Simulation summary

Measurements on Sn (I41/amd) find a shear modulus of 20 GPa. Measurements on Sn (β, I41/amd) find a Young's modulus of 54 GPa. lonsdaleite-type tin was studied in PBE, where its mean density of states in a window of roughly ±0.2 eV centred on E_F equals 0.055 states/eV per atom, its G_Hill equals 21.25 GPa, its VRH Young's modulus equals 53.34 GPa, its C11 equals 67.38 GPa, its C12 equals 24.14 GPa and its C13 equals 16.30 GPa.

TiReS2Se2 [P-6m2] was studied in LDA, where its mean density of states in a window of roughly ±0.2 eV centred on E_F equals 0.584 states/eV per atom.